Calculated properties

We ran r2SCAN on Pt_i in cubic BAs and found that its distance from the Pt atom to its nearest neighbour, B (charge +2) is 1.97 Å, its distance from the Pt atom to its nearest neighbour, B (charge +1) is 2.02 Å and its distance from the Pt atom to its nearest neighbour, B (charge 0) is 2.05 Å.